DFT results

Q: What does HSE06 on r²SCAN geometries give for a Ga atom (bonded to 4 O; 3.49 Å from the defect) at interstitial H (charge -1; as H on metal; nearest metals Zn at 1.7 Å, In at 1.8 Å, Zn at 2.9 Å, Ga at 3.2 Å and In at 3.4 Å) in amorphous InGaZnO4 (cooled at 270 K/ps) (remark: such values missed their lab check; a learned potential made the glass; usually not the lowest form at this charge; includes a lasting rearrangement of the glass; the sign means little, as η is near 1)?
A: The quadrupole coupling C_Q of ⁷¹Ga is 10.9 MHz.

Task: estimate the LAK on r²SCAN geometries result for a Ga atom (bonded to 4 O; 3.24 Å from the defect) at interstitial H (charge -1; as H on metal; nearest metals Ga at 1.5 Å, Ga at 2.9 Å, Ga at 2.9 Å, Ga at 3.0 Å and Ga at 3.0 Å) in Ga2O3 in the amorphous phase (remark: such values missed their lab check; a learned potential made the glass; usually not the lowest form at this charge; includes a lasting rearrangement of the glass).
Answer: quadrupole coupling C_Q of ⁷¹Ga 26.0 MHz

Q: What does HSE06 on r²SCAN geometries give for a Ga atom (bonded to 5 O; to 4 O without the defect; 3.20 Å from the defect) at an O vacancy (charge +2; the missing O was bonded to 1 In and 2 Ga; nearest metals Ga at 2.3 Å, In at 2.3 Å, Ga at 2.8 Å, Ga at 3.2 Å and Ga at 3.2 Å) in amorphous In-Ga-Zn oxide (In:Ga:Zn = 1:3:2) (remark: such values missed their lab check; a learned potential made the glass)?
A: The quadrupole coupling C_Q of ⁷¹Ga is -9.0 MHz.